DFT results

CaAg<sub>2</sub>Sn (Pmmn, orthorhombic) by N12 => near-Fermi-level density of states (DOS, window half-width ≈ 0.4 eV) 0.237 states/eV per atom